First-principles data

Tricarbonyl(cycloheptatriene)molybdenum adsorbed on a full inhibitor layer of acetic acid (bound by AcOH → C2H3O2* + ½ H2; 5.6 per nm²), less one molecule per cell, on bare TiN(100) slab (1.78 nm² cell) was studied in r2SCAN+rVV10, where its shortest adsorbate–surface O–Ti distance (O of the adsorbate, Ti of the surface) equals 2.20 Å, its precursor Mo height above the top non-hydrogen atom of the undisturbed layer equals 0.8 Å and its sum of the Bader net atomic charges over the adsorbed molecule equals -0.10 e.